At the HSE06 hybrid DFT level, the arsenic–vacancy pair (E center) in c-Si (charge 0, spin 1/2, about Cs symmetry, nucleus: Si with 4 Si at 2.36 Å, 3.82 Å from the atom with the most spin) shows a N↑ − N↓ in the atom's Voronoi cell of 0.037 electrons, a PAW-sphere s spin population of the atom of 0.003 electrons, a net p-electron spin within the atom's projector augmented-wave sphere of 0.014 electrons and a Nd↑ − Nd↓ in the atom's PAW sphere of 0.001 electrons.
According to r2SCAN on HSE06 geometries, a substitutional iron impurity at the silicon site in 4H-SiC (P6_3mc, #186) (4H polytype, charge -1, spin 5/2, on the hexagonal site of Si, about C3v symmetry, nucleus: Si with 4 C at 1.85 to 1.89 Å, 3.09 Å from the atom with the most spin, mean of 3 alike) has a N↑ − N↓ in the atom's Voronoi cell of 0.023 electrons.